crystal & case & functional & product-state length of the newly formed H–N bond [Å] \\
\hline
clean TiN(100) surface & reaction BuPO3H2 → O2P(OH)Bu* + H* (by O-H scission, with the H going to the surface's N; BuPO3H2 = butylphosphonic acid), A = 1.16 nm² per cell & r2SCAN+rVV10 & 1.02 \\